{"formula": "bare α-Al2O3(0001)", "case": "ordered monolayer of the alcohol C18H38O (R-OH → RO* + H*, R = octadecyl, H* on a surface anion)", "xc": "optB88-vdW on rev-vdW-DF2 geometries", "remark": "not checked against measurements; a small difference, which magnifies errors", "energy change per molecule added on taking the packing density from 2.56 to 3.41 per nm² (negative if energy is released) [eV]": -4.0, "energy change per molecule added on taking the packing density from 3.41 to 5.11 per nm² (negative if energy is released) [eV]": -3.4}